Computed values

TiGeO3 (0001) [R-3], against: CdTe
functional: r²SCAN
ionization potential (semilocal DFT): 5.47 eV
E_vac − E_CBM (semilocal DFT): 4.13 eV

TmAgW2O8 (thulium silver tungsten oxide) [P2/c], (100) surface
functional: r²SCAN
remark: 4f levels left out
ionization potential (semilocal DFT): 5.79 eV
E_vac − E_CBM (semilocal DFT): 3.53 eV

ZrSnO4 (zirconium tin oxide) [P2/c], (111) surface
functional: r²SCAN
remark: about 0.4 eV less on a face of like energy
ionization potential (semilocal DFT): 7.67 eV
E_vac − E_CBM (semilocal DFT): 3.52 eV

RbErHgTe3 (rubidium erbium mercury telluride) [Cmcm], (100) surface, atoms: as cut
functional: r2SCAN+rVV10
remark: a learned potential puts a cut that couldn't be used 0.06 J/m² lower; 4f levels left out
ionization potential (semilocal DFT): 4.30 eV
E_vac − E_CBM (semilocal DFT): 3.10 eV

CuCdAlTe3 [C2221], (310) surface, against: InP
functional: r2SCAN+rVV10
ionization potential (semilocal DFT): 5.04 eV
E_vac − E_CBM (semilocal DFT): 3.66 eV

Na2GeTeO6 (10-10) [P-31c]
functional: r2SCAN+rVV10
ionization potential (semilocal DFT): 7.07 eV
E_vac − E_CBM (semilocal DFT): 3.05 eV

MgTe2O5 (001) [Pbcn]
functional: r²SCAN
ionization potential (semilocal DFT): 4.70 eV
E_vac − E_CBM (semilocal DFT): 1.96 eV

Mg3Te2Se [Cmc21], (100) surface
functional: r²SCAN
ionization potential (semilocal DFT): 6.32 eV

CdGaAsS (010) [Pca21]
functional: r2SCAN+rVV10
ionization potential (semilocal DFT): 5.31 eV
E_vac − E_CBM (semilocal DFT): 4.03 eV

Co2Si-type Sr2Ge (010), atoms: as cut
functional: r²SCAN
ionization potential (semilocal DFT): 3.45 eV
E_vac − E_CBM (semilocal DFT): 2.76 eV

K2GeAs2 (001) [Ibam]
functional: r2SCAN+rVV10
remark: from the mean of two faces 0.7 eV apart
ionization potential (semilocal DFT): 3.92 eV
E_vac − E_CBM (semilocal DFT): 2.81 eV

BeAl2SiN4 [Pc], (210) surface
functional: r²SCAN
ionization potential (semilocal DFT): 6.44 eV
E_vac − E_CBM (semilocal DFT): 0.70 eV

GeSi7 [P-43m], (110) surface
functional: r2SCAN+rVV10
ionization potential (semilocal DFT): 5.24 eV
E_vac − E_CBM (semilocal DFT): 4.70 eV

AlTaO4 [Pbcn], (010) surface, atoms: as cut
functional: r2SCAN+rVV10
ionization potential (semilocal DFT): 5.98 eV
E_vac − E_CBM (semilocal DFT): 2.07 eV

DySeF (011) [Pnma]
functional: r2SCAN+rVV10
remark: 4f levels left out
ionization potential (semilocal DFT): 6.20 eV
E_vac − E_CBM (semilocal DFT): 2.96 eV

Ba(SCN)2 (100) [C2/c]
functional: r²SCAN
ionization potential (semilocal DFT): 6.85 eV
E_vac − E_CBM (semilocal DFT): 2.48 eV

DyAsO4 [I41/amd], (100) surface
functional: r²SCAN
remark: 4f levels left out
ionization potential (semilocal DFT): 8.24 eV
E_vac − E_CBM (semilocal DFT): 3.41 eV

Ge4(CO3)Br6·H2O (001) [P21/m]
functional: r2SCAN+rVV10
ionization potential (semilocal DFT): 6.27 eV
E_vac − E_CBM (semilocal DFT): 3.31 eV

Cs2NaVO4 (cesium sodium vanadium oxide) [P21/m], (100) surface
functional: r2SCAN+rVV10
ionization potential (semilocal DFT): 4.90 eV
E_vac − E_CBM (semilocal DFT): 0.54 eV

Y2O2Te (100) [I4/mmm]
functional: r2SCAN+rVV10
ionization potential (semilocal DFT): 4.02 eV
E_vac − E_CBM (semilocal DFT): 2.59 eV

Zn2BeO3 [Cmc21], (100) surface
functional: r2SCAN+rVV10
remark: from the mean of two faces 0.3 eV apart; about 0.6 eV less on a face of like energy
ionization potential (semilocal DFT): 6.80 eV
E_vac − E_CBM (semilocal DFT): 4.15 eV

wurtzite CdS (10-10) [P63mc], atoms: as cut
functional: r2SCAN+rVV10
ionization potential (semilocal DFT): 5.46 eV
E_vac − E_CBM (semilocal DFT): 3.81 eV
measured: CdS (P63mc): ionisation energy = 7.21 eV, electron affinity = 4.5 eV (approximate value)

chalcopyrite AgGaTe2 (110)
functional: r2SCAN+D3
ionization potential (semilocal DFT): 5.11 eV
E_vac − E_CBM (semilocal DFT): 4.30 eV

orthorhombic perovskite LaCrO3 (101)
functional: r2SCAN+rVV10
ionization potential (semilocal DFT): 2.95 eV
E_vac − E_CBM (semilocal DFT): 0.49 eV

BiS2 (bismuth sulfide) [C2/m], (001) surface
functional: r2SCAN+D3
ionization potential (semilocal DFT): 5.16 eV
E_vac − E_CBM (semilocal DFT): 3.82 eV

KLaW2O8 (potassium lanthanum tungsten oxide) [C2/m], (110) surface
functional: r2SCAN+rVV10
ionization potential (semilocal DFT): 6.46 eV
E_vac − E_CBM (semilocal DFT): 2.31 eV

Al2Ge2O7 (11-1) [C2/c], atoms: as cut
functional: r²SCAN
ionization potential (semilocal DFT): 7.22 eV
E_vac − E_CBM (semilocal DFT): 2.78 eV

diaspore (AlO(OH)) [Pnma], (100) surface, atoms: as cut
functional: r2SCAN+rVV10
ionization potential (semilocal DFT): 7.93 eV
E_vac − E_CBM (semilocal DFT): 1.30 eV

gamma-Ba4Ta2O9 (10-10) [P63/m]
functional: r²SCAN
ionization potential (semilocal DFT): 4.14 eV
E_vac − E_CBM (semilocal DFT): -0.50 eV

Cd2ZnO3 (cadmium zinc oxide) [P-3m1], (01-12) surface
functional: r2SCAN+rVV10
ionization potential (semilocal DFT): 5.05 eV
E_vac − E_CBM (semilocal DFT): 4.63 eV

BiInSe [Pnma], (100) surface
functional: r2SCAN+rVV10
ionization potential (semilocal DFT): 5.83 eV
E_vac − E_CBM (semilocal DFT): 4.99 eV

SrSnO2 (strontium tin oxide) [Pmmn], (100) surface, against: water
functional: r2SCAN+rVV10
ionization potential (semilocal DFT): 4.52 eV
E_vac − E_CBM (semilocal DFT): 3.19 eV